With HISS+SOC, we obtain for CsNaOsO4 [I-4] a minimum optical phonon frequency ω<sub>min</sub> at the Γ point (imaginary modes negative) of 69.69 cm⁻¹.
With PBEsol, we obtain for Rb4BeAs2 [R-3m] a minimum optical phonon frequency ω<sub>min</sub> at the Γ point (imaginary modes negative) of 34.18 cm⁻¹.
With SevenNet-0 (machine-learned potential), we obtain for TiAuSi2 [P4/mmm] (remark: doubtful: it relaxed to a cell whose proportions differ from the given one's by over 8%) a mean atomic volume of 15.6 Å³/atom.
Calculations on ZrHfS3Te [P3m1] (-0.5% biaxial strain in the (0001) plane) with LDA yield a density of states N(E) averaged over approximately E<sub>F</sub> ± 0.2 eV of 0.277 states/eV per atom, an energy difference ΔE with respect to the unstrained lattice of 0.590 meV atom⁻¹ and an average in-plane stress (σ<sub>xx</sub> + σ<sub>yy</sub>)/2 (tensile > 0) of -0.727 GPa.